As$_{10}$S$_{12}$O$_{12}$ (R$\bar{3}$m), (0001) surface plane by r²SCAN+rVV10 → γ$_{surf}$ 0.14 J m⁻²
Fe8Sn (R-3), (21-31) surface by r2SCAN → γ$_{surf}$ 2.15 J m⁻²
VHfN$_{3}$ (P6$_{3}$/mmc), (11$\bar{2}$1) surface plane by r2SCAN (remark: perhaps lowered by a distortion) → γ$_{surf}$ 1.11 J m⁻²
Sn$_{6}$Co$_{4}$Te$_{3}$S$_{3}$ (R$\bar{3}$), (10$\bar{1}$1) surface plane, nonmagnetic calculation by r2SCAN (remark: may be polar) → γ$_{surf}$ 0.70 J m⁻²
Ba6CoSc2Ta3O18 (P-6m2), (10-14) surface, no spin by r²SCAN+rVV10 → γ$_{surf}$ 1.69 J m⁻²
CdCaSeS (R3m), (10$\bar{1}$1) surface plane by r²SCAN+rVV10 → γ$_{surf}$ 0.82 J m⁻²
Fe$_{3}$TiSi$_{2}$ (P$\bar{3}$m1), (10$\bar{1}$3) surface plane, nonmagnetic calculation by r2SCAN → γ$_{surf}$ 2.84 J m⁻²
Li5TaO5 (C2/m), (110) surface by r2SCAN → γ$_{surf}$ 0.81 J m⁻²
Ga4Al5BiSb6As2 (P1), (02-3) slab by r2SCAN → γ$_{surf}$ 0.61 J m⁻²
TiRu4Si3 (I41/amd), (112) surface by r2SCAN → γ$_{surf}$ 2.33 J m⁻²
Rh$_{2}$La$_{2}$O$_{7}$ (Fd$\bar{3}$m), (111) surface plane by r2SCAN → γ$_{surf}$ 1.00 J m⁻²
Li2PdSi (P63/mmc), (0001) surface by r2SCAN → γ$_{surf}$ 0.22 J m⁻²
FeBa$_{2}$SbO$_{6}$ (Fm$\bar{3}$m), (100) surface plane by r²SCAN+U → γ$_{surf}$ 1.20 J m⁻²
GaCs$_{3}$OS$_{2}$ (P2$_{1}$/c), (110) surface plane by r2SCAN → γ$_{surf}$ 0.23 J m⁻²
CuBiOSe (P4/nmm), (201) surface plane by r2SCAN → γ$_{surf}$ 0.49 J m⁻²
Au$_{5}$Ag$_{5}$Rb$_{2}$ (Pmmm), (010) surface plane, alternative termination by r2SCAN → γ$_{surf}$ 0.65 J m⁻²
HgIn2Te2 (P21/m), (10-1) surface by r²SCAN+rVV10 (remark: perhaps lowered by a distortion) → γ$_{surf}$ 0.37 J m⁻²
VCrB2 (Amm2), (001) surface, no spin by r2SCAN → γ$_{surf}$ 3.73 J m⁻²
half-Heusler NiLuSb, (110) surface plane, nonmagnetic calculation by r2SCAN → γ$_{surf}$ 1.47 J m⁻²
ZrNi2Al4Si (I4/mmm), (001) surface, no spin by r²SCAN+rVV10 → γ$_{surf}$ 1.83 J m⁻²
Al$_{4}$ZnNi (R$\bar{3}$m), (10$\bar{1}$4) surface plane, nonmagnetic calculation by PBEsol → γ$_{surf}$ 1.28 J m⁻²
ZnTi3O7 (R3), (02-21) surface by r2SCAN → γ$_{surf}$ 0.94 J m⁻²
Ca$_{2}$Ge$_{7}$O$_{16}$ (P$\bar{4}$b2), (110) surface plane by r2SCAN → γ$_{surf}$ 1.15 J m⁻²
Cs2RbBiTe3 (P213), (110) surface by r²SCAN+rVV10 → γ$_{surf}$ 0.23 J m⁻²